Computed values

CCSD(T)//ωB97X-D3(BJ) gives the gas-phase dissociative ionization e⁻ + TiEtCl → TiEt⁺ (rearranged) + Cl + 2 e⁻ (remark: not checked against measurements) a reaction threshold energy from thermochemistry at 0 K of 11.13 eV.
CCSD(T)//ωB97X-D3(BJ) gives the gas-phase ion-pair formation e⁻ + SnMe3(vinyl) → SnMe3⁺ + C2H3⁻ + e⁻ (remark: not checked against measurements) a reaction threshold energy from thermochemistry at 0 K of 9.06 eV.